According to r2SCAN meta-GGA, a defect pair of the oxygen vacancy and a zinc dopant on a gallium site (VO–ZnGa) in beta-gallium sesquioxide (charge +1, on the O site with 3 Ga at 1.84 to 1.94 Å and the Ga site with 4 O at 1.84 to 1.87 Å, atom: Ga with 5 O at 1.89 to 2.02 Å, 2.2 Å from the defect) has a Bader charge of Ga (ground state) of 1.94 e and a change in the Bader charge of Ga (from the perfect crystal) of -0.06 e.